DFT results

## orthorhombic SrPd5Bi2 (space group Immm)
optB86b-vdW results
DOS within ~0.2 eV of EF: 0.523 states/eV per atom

## rhombohedral GeSi6C (space group R3m), (11-20) surface, thickness t = 5.5 Å
BLYP results
work function Φ: 4.50 eV

## RuCoNi (space group Pmm2), (010) surface, 8.9 Å film
GGA-PBEsol results
work function Φ: 4.88 eV

## monoclinic CuBSSe (space group Cc), (010) surface, thickness t = 7.2 Å
BEEF-vdW results
calculated lowest direct bandgap: 1.371 eV

## InMnF3 (space group Ama2), (100) surface, 4.1 Å film
r²SCAN results
remark: not the ground state
magnetic moment per atom: 1.00 μB per atom

## monoclinic Ba6PtS5 (space group C2/m)
SCAN+rVV10 results
remark: doubtful
hole effective mass (harmonic mean over directions): 1.234 mₑ

## Gd6AsO8 (space group P3), middle pair
GGA-PBEsol results
remark: doubtful
M_tot per cell: 83.88 Bohr magnetons
maximum site-projected spin moment: 6.849 Bohr magnetons

## monoclinic ScAg3P2O8 (space group C2/m)
WC results
remark: doubtful: it includes the strain energy of another functional's geometry
formation energy per atom: -1.84 eV atom⁻¹

## monoclinic Sr5SnSe6 (space group C2/m), (010) surface, thickness t = 6.5 Å
r²SCAN results
VBM depth below vacuum: 3.31 eV

## orthorhombic Ca2Ni4AlGa3 (space group C222)
r²SCAN-L results
remark: doubtful: it includes the strain energy of another functional's geometry
formation energy per atom: -0.41 eV atom⁻¹

## 1T-titanium(IV) sulfide (space group P-3m1), point defect Ru_Ti, 1/9 substitution
MS0 results
remark: doubtful: the moment doesn't fit the electron count, so bands are partly filled on this k-mesh
M_tot per cell: 1.801 Bohr magnetons
maximum site-projected spin moment: 0.990 Bohr magnetons

## tetragonal Ti2Te (space group I4/mmm), (001) surface, thickness t = 13.1 Å
HSE results
DOS within ~0.2 eV of EF: 0.717 states/eV per atom

## SrIrNiSb2, slab cut parallel to the (100) plane, thickness: approx. 11 Å, indexing: ordered cell
HSE results
DOS within ~0.2 eV of EF: 0.488 states/eV per atom

## orthorhombic CsHg2GaSe4 (space group I222), (001) surface, thickness t = 9.1 Å
HSE results
calculated lowest direct bandgap: 2.753 eV

## rhombohedral Y3Se2 (space group R-3c), (11-20) surface, thickness t = 13.7 Å
GGA-PBEsol results
mean nearest-neighbour (NN) spacing: 2.740 Å
film thickness measured between the outermost atomic centers: 11.70 Å
shortest nearest-neighbor distance: 2.650 Å

## monoclinic Pd8AuZn2 (space group C2/m)
r²SCAN+SOC results
remark: doubtful: it includes the strain energy of another functional's geometry
formation energy per atom: -0.29 eV atom⁻¹

## MoCr4Pt (space group F-43m), neutral H interstitial, 24-atom cell
AM05 results
DOS within ~0.4 eV of EF: 0.897 states/eV per atom

## Au5Ag4Zn4 (space group P-1), neutral Zn vacancy, 26-atom cell
r²SCAN results
average outward displacement of the defect's nearest neighbors: -0.032 Å
maximum change in position of a host atom: 0.170 Å

## NbSi3C4 (space group Pm), neutral F interstitial, 32-atom cell
HSE results
DOS within ~0.4 eV of EF: 0.101 states/eV per atom

## SnGe3O8 (space group P2/m), neutral O vacancy (site 3 of 4), 48-atom cell, from the pure elements
r²SCAN results
energy of formation: 5.19 eV

## Au5Cu (space group Amm2), (010) surface, 5.7 Å film
HSE results
calculated band-gap energy: 0.00 eV

## tetragonal titanium orthosilicate (space group P-42_1m), (100) surface, thickness t = 8.7 Å
r²SCAN results
specific surface energy: 0.89 J m⁻²

## tetragonal U2Co2Sn (space group P4/mbm), (100) surface, thickness t = 10.8 Å
GGA-PBEsol results
calculated band-gap energy: 0.00 eV

## rhombohedral MgS2C2O6F6 (space group R-3)
LAK results
remark: doubtful
hole effective mass (harmonic mean over directions): 8.301 mₑ